DFT results

cubic Cr3Ir [Pm-3n], Ga incorporated on the Ir sublattice (Ga(Ir)), site fraction 1/8; DFT (PBEsol); mean density of states in a window of roughly ±0.4 eV centred on E_F 1.248 states/eV per atom
tetragonal FeGeHf [I4/mmm]; SevenNet-0 (machine-learned potential); softest optical mode frequency at q = 0 (negative if unstable) 81.74 cm⁻¹
trigonal Cd3Mg3S4Te2 [P3m1], Bi incorporated on the Te sublattice (Bi(Te)) (next to 1 Cd and 3 Mg), site fraction 1/8; DFT-LDA (remark: doubtful: it includes the strain energy of another functional's geometry); ΔE_sub 2.1 eV
orthorhombic BS2SeY4 [Cmmm]; DFT (PBEsol); longitudinal acoustic velocity (polycrystalline average) 5.816 km/s; speed of sound (shear waves, polycrystal) 3.460 km/s; Debye temperature (elastic) 415.1 K
cubic IrV3 (110) surface [Fm-3m], 8.4-Å-thick slab; r2SCAN+rVV10; work function Φ 4.9 eV
hexagonal Br3FrNi [P63/mmc], neutral antisite Ni on the Br sublattice (Ni(Br)), 30-atom supercell; HLE16; total spin magnetic moment of the cell 11 Bohr magnetons; largest local spin magnetic moment μ_spin 1.276 Bohr magnetons
Ti3GeC [Cmcm], (110) surface, 6.0 Å film; hybrid DFT (HSE06); computed VBM–CBM gap 0.0 eV
triclinic CdHg5S6 [P1], Ag incorporated on the Cd sublattice (Ag(Cd)), site fraction 1/4; r2SCAN+D3(BJ); total spin magnetic moment of the cell 1 Bohr magnetons; largest local spin magnetic moment μ_spin 0.207 Bohr magnetons